Computed values

formula, symmetry, theory, remark, energy of mixing from PtS2 and PtTe2 in the P-3m1 structure [meV/atom]
Pt2TeS3, P-3m1, r2SCAN+D3(BJ), doubtful: the cell and its end members may not have kept one structure, 32.32